Computed values

Q: What does r²SCAN give for Hg on Ga's site in wurtzite GaN (P63mc) (in its lowest form at each charge) (remark: not checked against measurements)?
A: The P_min (q = 0), lowest principal value of the elastic dipole tensor Pij (P > 0 for expansion) is 8.0 eV, the second-largest principal component of the elastic dipole tensor for charge state 0 (positive if the defect expands the lattice) is 13.1 eV and the maximum eigenvalue of the elastic dipole tensor Pij for q = 0 (positive = expansive) is 14.5 eV.

Task: estimate the DD-r2SCAN result for the complex formed by Al at the Hf position and a H interstitial in monoclinic HfO2 (most favourable atomic arrangement for each defect charge) (remark: not checked against measurements).
Answer: P_min (q = 0), lowest principal value of the elastic dipole tensor Pij (P > 0 for expansion) -11.6 eV, second-largest principal component of the elastic dipole tensor for charge state 0 (positive if the defect expands the lattice) -3.8 eV and maximum eigenvalue of the elastic dipole tensor Pij for q = 0 (positive = expansive) 2.2 eV

Q: What does r²SCAN give for an As-vacancy complex in cubic C (Fd-3m) (at the energy minimum of the migration path) (remark: depends on the cell's size; a rival form or path lies close; this method missed its lab check)?
A: The minimum eigenvalue of the elastic dipole tensor P(q = -1), electron chemical potential at the VBM (positive for a defect that expands the host) is -19.8 eV, the intermediate principal double-force moment of the defect (elastic dipole, positive = expansive), charge -1, Fermi level at the top of the valence band is 31.5 eV and the elastic dipole tensor, max. principal value (q = -1, EF at VBM, > 0 for expansion) is 31.5 eV.

Q: What does r²SCAN give for Ru at the Al position in AlN (most favourable atomic arrangement for each defect charge) (remark: not checked against measurements)?
A: The P_min (q = 0), lowest principal value of the elastic dipole tensor Pij (P > 0 for expansion) is 0.8 eV, the second-largest principal component of the elastic dipole tensor for charge state 0 (positive if the defect expands the lattice) is 6.5 eV and the maximum eigenvalue of the elastic dipole tensor Pij for q = 0 (positive = expansive) is 12.0 eV.

Task: estimate the DD-r2SCAN result for the complex formed by O at the C position and a H interstitial in 4H-SiC (most favourable atomic arrangement for each defect charge) (remark: the pair may not be bound; not checked against measurements).
Answer: minimum eigenvalue of the elastic dipole tensor P(q = +3), electron chemical potential at the VBM (positive for a defect that expands the host) -6.6 eV, intermediate principal double-force moment of the defect (elastic dipole, positive = expansive), charge +3, Fermi level at the top of the valence band 3.4 eV and elastic dipole tensor, max. principal value (q = +3, EF at VBM, > 0 for expansion) 8.0 eV

Task: estimate the DD-r2SCAN result for an As interstitial in Si (most favourable atomic arrangement for each defect charge).
Answer: minimum eigenvalue of the elastic dipole tensor P(q = -1), electron chemical potential at the VBM (positive for a defect that expands the host) 3.5 eV, intermediate principal double-force moment of the defect (elastic dipole, positive = expansive), charge -1, Fermi level at the top of the valence band 6.2 eV and elastic dipole tensor, max. principal value (q = -1, EF at VBM, > 0 for expansion) 24.3 eV

Task: estimate the HSE06 result for a Pt interstitial in α-quartz SiO2 (most favourable atomic arrangement for each defect charge) (remark: not checked against measurements).
Answer: P_min (q = 0), lowest principal value of the elastic dipole tensor Pij (P > 0 for expansion) 0.7 eV, second-largest principal component of the elastic dipole tensor for charge state 0 (positive if the defect expands the lattice) 6.1 eV and maximum eigenvalue of the elastic dipole tensor Pij for q = 0 (positive = expansive) 7.9 eV

Task: estimate the HSE06 result for a calcium–fluorine divacancy in fluorite CaF2 (most favourable atomic arrangement for each defect charge) (remark: not checked against measurements).
Answer: minimum eigenvalue of the elastic dipole tensor P(q = -1), electron chemical potential at the VBM (positive for a defect that expands the host) 4.3 eV, intermediate principal double-force moment of the defect (elastic dipole, positive = expansive), charge -1, Fermi level at the top of the valence band 6.1 eV and elastic dipole tensor, max. principal value (q = -1, EF at VBM, > 0 for expansion) 6.1 eV

Task: estimate the HSE06 result for a vacancy of Be in wurtzite BeO (P63mc) (in its lowest form at each charge) (remark: not checked against measurements).
Answer: minimum eigenvalue of the elastic dipole tensor P(q = -1), electron chemical potential at the VBM (positive for a defect that expands the host) -3.4 eV, intermediate principal double-force moment of the defect (elastic dipole, positive = expansive), charge -1, Fermi level at the top of the valence band 9.2 eV and elastic dipole tensor, max. principal value (q = -1, EF at VBM, > 0 for expansion) 9.2 eV

Task: estimate the DD-r2SCAN result for N on O's site next to W on In's site in InGaZnO4 (P2/m) (with its cations ordered, in its lowest form at each charge) (remark: not checked against measurements).
Answer: minimum eigenvalue of the elastic dipole tensor P(q = +2), electron chemical potential at the VBM (positive for a defect that expands the host) -5.7 eV, intermediate principal double-force moment of the defect (elastic dipole, positive = expansive), charge +2, Fermi level at the top of the valence band -0.9 eV and elastic dipole tensor, max. principal value (q = +2, EF at VBM, > 0 for expansion) 13.3 eV

Q: What does HSE06 give for C on N's site in Si2N2O (Cmc21) (in its lowest form at each charge) (remark: not checked against measurements)?
A: The minimum eigenvalue of the elastic dipole tensor P(q = +1), electron chemical potential at the VBM (positive for a defect that expands the host) is -0.1 eV, the intermediate principal double-force moment of the defect (elastic dipole, positive = expansive), charge +1, Fermi level at the top of the valence band is 1.6 eV and the elastic dipole tensor, max. principal value (q = +1, EF at VBM, > 0 for expansion) is 5.6 eV.

Task: estimate the RPBE result for Zr at the Ni position in MnP-type NiSi (Pnma) (remark: not checked against measurements).
Answer: lowest eigenvalue of the elastic dipole tensor (positive for lattice expansion) 14.1 eV, P2, elastic dipole tensor eigenvalue with P1 ≤ P2 ≤ P3 (positive for expansion) 15.4 eV and elastic dipole tensor, max. principal value (> 0 for expansion) 18.5 eV

Task: estimate the HSE06 result for the complex formed by S at the N position and the N vacancy in β-Si3N4 (at the energy minimum of the migration path) (remark: a rival form or path lies close; not checked against measurements).
Answer: minimum eigenvalue of the elastic dipole tensor P(q = +2), electron chemical potential at the VBM (positive for a defect that expands the host) 11.6 eV, intermediate principal double-force moment of the defect (elastic dipole, positive = expansive), charge +2, Fermi level at the top of the valence band 12.8 eV and elastic dipole tensor, max. principal value (q = +2, EF at VBM, > 0 for expansion) 22.2 eV

Q: What does HSE06 give for La at the Zr position in zircon (ZrSiO4) (most favourable atomic arrangement for each defect charge) (remark: the supercell may bias an open shell's anisotropy; not checked against measurements)?
A: The minimum eigenvalue of the elastic dipole tensor P(q = +1), electron chemical potential at the VBM (positive for a defect that expands the host) is 24.3 eV, the intermediate principal double-force moment of the defect (elastic dipole, positive = expansive), charge +1, Fermi level at the top of the valence band is 25.2 eV and the elastic dipole tensor, max. principal value (q = +1, EF at VBM, > 0 for expansion) is 31.6 eV.

Q: What does r²SCAN give for a Si interstitial in bixbyite In2O3 (at the energy minimum of the migration path) (remark: not checked against measurements)?
A: The minimum eigenvalue of the elastic dipole tensor P(q = +4), electron chemical potential at the VBM (positive for a defect that expands the host) is 24.6 eV, the intermediate principal double-force moment of the defect (elastic dipole, positive = expansive), charge +4, Fermi level at the top of the valence band is 27.5 eV and the elastic dipole tensor, max. principal value (q = +4, EF at VBM, > 0 for expansion) is 32.2 eV.

Task: estimate the HSE06 result for a Li interstitial in monoclinic HfZrO4 (Pc) (chemically ordered alloy, most stable configuration on the diffusion path) (remark: a rival form or path lies close; not checked against measurements).
Answer: minimum eigenvalue of the elastic dipole tensor P(q = +1), electron chemical potential at the VBM (positive for a defect that expands the host) 2.9 eV, intermediate principal double-force moment of the defect (elastic dipole, positive = expansive), charge +1, Fermi level at the top of the valence band 4.5 eV and elastic dipole tensor, max. principal value (q = +1, EF at VBM, > 0 for expansion) 11.7 eV